Task: estimate the DFT-r2SCAN result for a vanadium substitutional on Zn in tetragonal ordered Hg0.5Zn0.5Se0.25Te0.75 [P-4m2] (on 1 of 8 sublattice sites).
Answer: lattice parameter a 4.423 Å, lattice parameter c 12.43 Å, average distance from the impurity site to the 4 nearest atoms 2.643 Å and ΔV_atom/V_atom 0.432 %

Task: estimate the HISS result for an orthorhombic Sc2S2Te(010) slab [Immm] (12.6 Å slab).
Answer: EA 3.79 eV

Task: estimate the DFT-PBEsol result for hexagonal intermetallic BaY3Ru [P6_3/mmc].
Answer: ΔH_f -0.15 eV atom⁻¹

Task: estimate the PET-OMat-S (machine-learned potential) result for the (001) surface of ScTiSi [P4/nmm] (21.5 Å film).
Answer: surface formation energy 0.81 J m-2